First-principles data

Crystal & Functional & Remark & 0 K thermochemical limit for the reaction [eV] \\
\hline
gas-phase dissociative ionization e⁻ + Ta(NtBu)(NMe2)2 → Ta(NMe2)2 + NtBu⁺ (rearranged) + 2 e⁻ & PBE0-D3(BJ)//ωB97X-D3(BJ) & not checked against measurements & 11.82 \\